HSE06 hybrid DFT run on KCdCl2Br (#123) finished: volume = 30.1 Å3/atom
SevenNet-0 (machine-learned potential) run on Cd3ZnSeTe3 (#160), -0.75% (10-10) biaxial strain finished: volume = 32.8 Å3/atom